Ti8Nb6Al [R-3] | r²SCAN | mean Bader basin volume (Ti) 13.9 Å³ | mean Bader basin volume (Nb) 22.0 Å³ | mean Bader basin volume (Al) 18.9 Å³
Y3Cu2Ga [P4/mmm] | r²SCAN | mean Bader basin volume (Y) 16.8 Å³ | mean Bader basin volume (Cu) 25.1 Å³ | mean Bader basin volume (Ga) 28.1 Å³
Sr3Rh4Zn2 [No. 12] | r²SCAN | mean Bader basin volume (Sr) 20.0 Å³ | mean Bader basin volume (Rh) 25.4 Å³ | mean Bader basin volume (Zn) 18.8 Å³
Hf2Pd2Au [No. 63] | r²SCAN | mean Bader basin volume (Hf) 13.4 Å³ | mean Bader basin volume (Pd) 19.2 Å³ | mean Bader basin volume (Au) 24.3 Å³
NaMnPdO4 [Imma] | r2SCAN+U | mean Bader basin volume (Na) 8.5 Å³ | mean Bader basin volume (Mn) 8.4 Å³ | mean Bader basin volume (Pd) 11.6 Å³ | mean Bader basin volume (O) 13.7 Å³
CmPd3 [Pm-3m] | r²SCAN | mean Bader basin volume (Cm) 17.2 Å³ | mean Bader basin volume (Pd) 17.9 Å³
NiPdAl [No. 129] | r²SCAN | mean Bader basin volume (Ni) 14.0 Å³ | mean Bader basin volume (Pd) 19.9 Å³ | mean Bader basin volume (Al) 5.7 Å³
AcHCl2 [No. 11] | r²SCAN | mean Bader basin volume (Ac) 23.3 Å³ | mean Bader basin volume (H) 11.2 Å³ | mean Bader basin volume (Cl) 30.3 Å³
IrBi4Br2 [No. 12] | r2SCAN+rVV10 | mean Bader basin volume (Ir) 21.3 Å³ | mean Bader basin volume (Bi) 30.8 Å³ | mean Bader basin volume (Br) 37.1 Å³
Ag5NpCl12 [No. 2] | r2SCAN+rVV10 | mean Bader basin volume (Ag) 17.8 Å³ | mean Bader basin volume (Np) 18.1 Å³ | mean Bader basin volume (Cl) 27.9 Å³
Rb2In2Sb3 [No. 14] | r2SCAN+rVV10 | mean Bader basin volume (Rb) 31.1 Å³ | mean Bader basin volume (In) 26.3 Å³ | mean Bader basin volume (Sb) 47.0 Å³
Ti2Nb4Ge5 [Ibam] | r²SCAN | mean Bader basin volume (Ti) 10.5 Å³ | mean Bader basin volume (Nb) 15.6 Å³ | mean Bader basin volume (Ge) 18.9 Å³
LaEuPt2 [Amm2] | r²SCAN | mean Bader basin volume (La) 21.9 Å³ | mean Bader basin volume (Eu) 19.4 Å³ | mean Bader basin volume (Pt) 28.9 Å³
C4H12N4O7Zn [No. 2] | r2SCAN+rVV10 | mean Bader basin volume (Zn) 10.1 Å³ | mean Bader basin volume (C) 7.5 Å³ | mean Bader basin volume (O) 14.3 Å³ | mean Bader basin volume (N) 8.9 Å³ | mean Bader basin volume (H) 4.9 Å³
Mn3B [No. 82] | r²SCAN | mean Bader basin volume (Mn) 10.4 Å³ | mean Bader basin volume (B) 9.6 Å³
Sr2Ru5Ga9 [No. 139] | r²SCAN | mean Bader basin volume (Sr) 16.2 Å³ | mean Bader basin volume (Ru) 19.2 Å³ | mean Bader basin volume (Ga) 15.1 Å³
Ni3Mn2V(PO4)6 [No. 146] | r2SCAN+U | mean Bader basin volume (Ni) 8.2 Å³ | mean Bader basin volume (Mn) 9.9 Å³ | mean Bader basin volume (V) 6.2 Å³ | mean Bader basin volume (P) 2.9 Å³ | mean Bader basin volume (O) 14.8 Å³
LiCdInO3 [P21/m] | r²SCAN | mean Bader basin volume (Li) 3.4 Å³ | mean Bader basin volume (Cd) 15.0 Å³ | mean Bader basin volume (In) 11.5 Å³ | mean Bader basin volume (O) 14.1 Å³
Hf3TaC4 [R-3m] | r²SCAN | mean Bader basin volume (Hf) 10.9 Å³ | mean Bader basin volume (Ta) 11.1 Å³ | mean Bader basin volume (C) 13.2 Å³
VRh2Al3 [No. 123] | r²SCAN | mean Bader basin volume (V) 14.5 Å³ | mean Bader basin volume (Rh) 22.3 Å³ | mean Bader basin volume (Al) 7.7 Å³
RbTlMn2Br6 [C2/c] | r2SCAN+U+rVV10 | mean Bader basin volume (Rb) 29.9 Å³ | mean Bader basin volume (Tl) 32.8 Å³ | mean Bader basin volume (Mn) 15.2 Å³ | mean Bader basin volume (Br) 41.1 Å³
iodine pentachloride (ICl5) [No. 6] | r2SCAN+rVV10 | mean Bader basin volume (I) 27.5 Å³ | mean Bader basin volume (Cl) 30.9 Å³
monoclinic cobalt monogermanide [No. 12] | r²SCAN | mean Bader basin volume (Co) 11.3 Å³ | mean Bader basin volume (Ge) 14.6 Å³
Fr3YS3 [No. 12] | r2SCAN+rVV10 | mean Bader basin volume (Fr) 46.0 Å³ | mean Bader basin volume (Y) 17.1 Å³ | mean Bader basin volume (S) 42.8 Å³
Mg3Ga8 [Immm] | r²SCAN | mean Bader basin volume (Mg) 8.3 Å³ | mean Bader basin volume (Ga) 23.6 Å³
Ca3AgGa2 [P4/mmm] | r²SCAN | mean Bader basin volume (Ca) 14.9 Å³ | mean Bader basin volume (Ag) 34.7 Å³ | mean Bader basin volume (Ga) 33.9 Å³
Fe2Pd6B [No. 225] | r²SCAN | mean Bader basin volume (Fe) 11.8 Å³ | mean Bader basin volume (Pd) 16.1 Å³ | mean Bader basin volume (B) 5.3 Å³
Na2SrCeF8 [No. 119] | r²SCAN | mean Bader basin volume (Na) 8.4 Å³ | mean Bader basin volume (Sr) 15.9 Å³ | mean Bader basin volume (Ce) 14.9 Å³ | mean Bader basin volume (F) 15.3 Å³
YCoSi [No. 62] | r²SCAN | mean Bader basin volume (Y) 14.7 Å³ | mean Bader basin volume (Co) 15.9 Å³ | mean Bader basin volume (Si) 19.8 Å³
Y3P2Se [No. 139] | r²SCAN | mean Bader basin volume (Y) 15.3 Å³ | mean Bader basin volume (P) 31.3 Å³ | mean Bader basin volume (Se) 30.6 Å³
Sc6Zn2CN [No. 225] | r²SCAN | mean Bader basin volume (Sc) 12.2 Å³ | mean Bader basin volume (Zn) 34.9 Å³ | mean Bader basin volume (C) 17.4 Å³ | mean Bader basin volume (N) 14.8 Å³
BaIr2Al9 [No. 191] | r²SCAN | mean Bader basin volume (Ba) 28.2 Å³ | mean Bader basin volume (Ir) 43.3 Å³ | mean Bader basin volume (Al) 13.1 Å³